Computed values

triclinic VSeSN3Cl2 [P-1] was studied in rev-vdW-DF2, where its atomic volume equals 19 A^3/atom.